Formula & Space group & System & Functional & Remark & Result \\
\hline
α-quartz silica & P3221 & O_i–Zr_Si center, C1-symmetric defect with net charge -2 & r²SCAN & further local modes may be missing & O-Si bond distance at the defect site 1.700 Å; net integrated spin magnetization 0 μB \\
the first transition state in the aqueous cleavage of the Si-O bond of Si(CH3)-O at a corner of the cage Si4O6, whose other corners bear H (a cluster model of a low-k organosilicate) by HF & - & 3 further explicit waters, etchant at 1 mol/L, associative path; at this point: Si-F forms and H transfer & B3LYP-D4/C-PCM & - & distance between the central Si and the leaving O 1.690 Å; absolute value of the imaginary frequency 218 cm⁻¹; r(Si–F, forming) 2.226 Å; attack angle relative to the bond to the leaving group 83 deg \\
Al(CH3CH(CH2)CH3)2* + TiBr4* → Al(CH3CH(CH2)CH3)2Br* + TiBr3* on the Al-terminated γ-TiAl(110) surface & - & - & harmonic transition-state theory on optB88-vdW//rev-vdW-DF2 & the same calculation in rev-vdW-DF2 missed its lab check on barriers; the program warned about an electronic state; close to its periodic image, so may depend on the cell's size & common logarithm of the rate constant of the back reaction in s⁻¹ per site, at 300 °C and unit coverages 12.2 \\
missing gallium atom with 3 added H near the interface of amorphous Al2O3 on amorphous InGaZnO4 & - & 0.4 Å into the a-InGaZnO4 from interface 1 & HISS & one site in one model; includes a wider rearrangement of the stack; the same calculation in HSE06 missed its lab check & (+4/0) charge transition level above the a-InGaZnO4 VBM 1.83 eV \\
electron-induced heterolytic cleavage WH2F2 → WHF2⁺ + H⁻ in the gas phase & - & - & r2SCAN-D4//ωB97X-D3(BJ) & not checked against measurements; a ground state's spin is unsure & thermochemical threshold Eth(0 K) 10.45 eV \\
amorphous phase of MgSiO3 & - & reaction Si-O + H2O → Si-OH + H-O of one molecule with one Si-O bond, search over bonds of this kind, lowest result & r2SCAN+rVV10 & this method missed its lab check on reaction energies; a learned potential made the glass; the search is unsure in glasses with a metal & reaction energy relative to the gas-phase molecule and the pristine glass (negative = exothermic) -0.96 eV \\
gas-phase reaction Ta(NEt)(OiPr)3 → Ta(NEt)(OiPr)2 + OiPr & - & - & ωB97M-V//PBE0-D3(BJ) & not checked against measurements & bond dissociation energy at 298 K (as an enthalpy) 483.1 kJ/mol; free energy change ΔG for the reaction at 298 K, 1 bar 418 kJ/mol; free energy change ΔG for the reaction at 500 K, 1 bar 372 kJ/mol; free energy change ΔG for the reaction at 700 K, 1 bar 327 kJ/mol \\
bare Ru(0001) & - & reaction Hf(NEtMe)4 → C12H31HfN4* + H* (by C-H scission; Hf(NEtMe)4 = tetrakis(ethylmethylamido)hafnium) at a full inhibitor layer of butylphosphonic acid (bound by BuPO3H2 → PC4H10O3* + ½ H2; 5.7 per nm²), less one molecule per cell,, 1.57 nm² cell & r2SCAN+rVV10 & not checked against measurements; from a constrained structure, not a true saddle; the reference layer relaxed to a lower form & saddle-point energy relative to the isolated reactants 2.68 eV; surface reaction barrier starting from the adsorbed state 3.37 eV; transition-state energy difference between the inhibited and uninhibited surfaces (inhibited − uninhibited, each at its best site) 6.14 eV \\
an adlayer of atomic C on W(110) & - & 1.14 nm² cell & rev-vdW-DF2 & - & E_form per adsorbate (mean, 0.9 nm⁻², reference states CH4(g), H2(g)) 0.72 eV; E_form per adsorbate (mean, 3.5 nm⁻², reference states CH4(g), H2(g)) 0.67 eV \\
an O vacancy near the interface of amorphous SiO2 on amorphous InGaZnO4 & - & 1.6 Å into the amorphous SiO2 from interface 1, at a site bonded to 2 Si + 1 Zn & HISS & one site in one model; a nearby site is lower; a lower state of another sort isn't counted; the same calculation in HSE06 missed its lab check & effective correlation energy U (negative for negative-U behavior), charge state +1 -3.93 eV \\
free-standing Hf0.5Zr0.5O2 slab (parent phase: monoclinic P21/c, orientation: (011), cation layers: 8) & - & alternately stacked Hf and Zr planes, NH replacing O at a coverage of 3 per 38 Å² cell on each face & HSE06 on r2SCAN+rVV10 geometries & not checked against measurements; sensitive to the arrangement of H; the k-mesh can miss a band edge & E_vac − E_CBM(bulk) at the surface with the higher vacuum level 0.89 eV; electron affinity from the bulk CBM at the surface with the lower vacuum level 0.86 eV \\
amorphous multicomponent oxide with In, Ga and Zn cations in a mole ratio of 1:2:1 & - & O atom (bonded to 1 In, 1 Ga and 1 Zn; 3.87 Å from the defect) at an O vacancy holding one H (charge -1; as H on metal; the missing O was bonded to 3 Ga; nearest metals Ga at 1.4 Å, Zn at 2.0 Å, Ga at 2.3 Å, Zn at 3.0 Å and Ga at 3.2 Å) & r²SCAN & not checked against measurements; a learned potential made the glass; metals trap two of the electrons, and in HSE06 such forms are almost never as stable as charge +1; without the cell's charged background, about 0.2 eV higher per unit of positive charge; with the core hole its sign may differ & initial-state O 1s core-level shift (CLS) from the mean O binding energy in the defect-free film -0.71 eV; change in the atom's initial-state O 1s binding energy on introducing the defect -0.01 eV \\
Cl on O's site in amorphous InGaZnO4 & - & at an O site originally bonded to Zn at 1.97 Å, Ga at 2.01 Å, In at 2.11 Å, In at 2.54 Å, Fermi level at the conduction band minimum, against ½Cl2 and ½O2 & HSE & a learned potential made the glass; not checked against measurements; one site in one model & E_f (q = +1) 1.59 eV \\
bare TiN film surface, (100) orientation & - & reaction Ru(dmbd)(CO)3 → Ru(dmbd)(CO)2* + CO* (dissociative adsorption; dmbd = 2,3-dimethylbutadiene), 1.16 nm² supercell & r2SCAN+rVV10 & not checked against measurements; a further reaction gives a lower product & energy of the product relative to the separated reactants -1.27 eV \\
F2 adsorbed on a free monolayer of h-BN & - & coverage 0.74 per nm², intact & r2SCAN+rVV10 & at best metastable, as a reacted form is lower in r2SCAN+rVV10 & E_def,surf 0.02 eV; deformation energy of the adsorbate 0.20 eV; adsorbate-surface interaction energy E_int at the adsorbed geometry -0.49 eV; dispersion component of the adsorption energy from the nonlocal correlation functional -0.07 eV; zero-point vibrational energy difference upon adsorption 0.01 eV; ω_max of the adsorbate (harmonic) 597 cm⁻¹ \\
SrAl2Si2 & P-3m1 & r2SCAN structure & LAK + Boltzmann transport with a constant relaxation time & the same calculation in r2SCAN missed its lab check on Hall coefficients for a constant mean free path; its Fermi surface is small, so slight doping could change this greatly; the mean Hall coefficient's sign depends on the scattering that is assumed; so anisotropic that a polycrystal's value can lie far from the mean & ordinary RH at 295 K (H ∥ a, low-field limit, negative if electron-like) 279 ×10⁻¹⁰ m³/C; ordinary Hall coefficient R0 in the low-field limit (T = 295 K, H ∥ c, negative for electrons) 424 ×10⁻¹⁰ m³/C; directionally averaged low-field Hall coefficient R0 at T = 295 K 327 ×10⁻¹⁰ m³/C \\